Computed values

r²SCAN+rVV10 gives Li2RbAs (Pmmn, orthorhombic) a mean Bader charge on rubidium atoms of 0.70 e, a mean Bader charge on lithium atoms of 0.85 e and a mean Bader charge on arsenic atoms of -2.40 e.
DFT-r2SCAN gives Sr6GeO8 (Fm-3m) an n-type DOS effective mass of 0.40 m_e, a Nc at room temperature of 6.4e+18 cm^-3, an energy difference between the first and second conduction bands of 2.08 eV, an effective mass of holes of 1.5 m_e, a density-of-states mass md* for holes of 7.8 m_e and an effective density of states at the valence band edge at room temperature of 5.5e+20 cm^-3.
DFT-r2SCAN predicts that Ga4Zn4Sc3 (Immm, orthorhombic) has a mean Bader charge on scandium atoms of 1.46 e, a mean Bader charge on zinc atoms of -0.35 e and a mean Bader charge on gallium atoms of -0.75 e.
r²SCAN shifted to the HSE06 gap+SOC gives Bi2LaLi3S6 (C2/m, monoclinic) a calculated absorption threshold measured from the band-gap energy of 0.26 eV, a direct-transition absorption onset at α = 10 × 10⁴ cm⁻¹ of 2.51 eV, an optical absorption coefficient for vertical transitions at a wavelength of 589 nm of 0.00 per μm and an ideal solar cell efficiency for a 0.5 μm thick absorber with direct absorption only of 13.4 %.
DFT-r2SCAN gives SnAg3Sc4 (P4/mmm, tetragonal) a formation energy of -0.4 eV/atom.
DFT-r2SCAN predicts that Sn4AgIr3Ca2 (P-4m2, tetragonal) has a Vzz at the Ca nucleus of 1.51 ×10²¹ V/m², an electric field gradient asymmetry η at the calcium nucleus of 0.34, a modulus of the calcium nuclear quadrupole coupling e²Qq/h of 1.49 MHz, a position of the highest-frequency peak in the calcium NQR spectrum of 0.316 MHz, a Vzz at the Ag nucleus of 7.66 ×10²¹ V/m² and an electric field gradient asymmetry η at the silver nucleus of 0.00.
r²SCAN+rVV10 gives GaCaSb (Pnma, orthorhombic) a shear modulus μ of 26.0 GPa, an elastic modulus of 65.2 GPa, a Poisson coefficient of 0.25, a crystal density of 4.63 g/cm3, a bulk modulus B of 44.2 GPa and a universal anisotropy index A^U of 0.18.
DFT-r2SCAN gives GaAcSr2O5 (I4/mcm, tetragonal) a calculated minimum direct band gap of 4.02 eV and a calculated energy gap including spin-orbit interaction of 4.01 eV.
DFT-r2SCAN gives MgIrGe2 (Cmcm) an avg. Im ε_inter for λ from 800 to 2500 nm of 25.
DFT-r2SCAN gives PbAu2P2 (Cmcm, orthorhombic) a P–P nearest-neighbor distance of 2.21 angstrom, a nearest-neighbour Au–P distance of 2.34 angstrom and a nearest-neighbour Au–Pb distance of 2.89 angstrom.
DFT-r2SCAN predicts that Sn3Pd4MgSr2 (P-4m2, tetragonal) has a plasma energy ħω_p of 4.48 eV, a √⟨v_F²⟩ of 5.81 ×10⁵ m/s, an interconnect figure of merit ρλ of 15.1 ×10⁻¹⁶ Ω m², an ωp,min of 3.69 eV, a maximum plasma frequency of 4.83 eV and a resistivity–mean free path product along the best axis of 12.7 ×10⁻¹⁶ Ω m².
DFT-r2SCAN predicts that Ag2RuY5 (Pbam, orthorhombic) has a wavelength at the reflectance minimum of 440 nm and a reflectance at the dip of 44 %.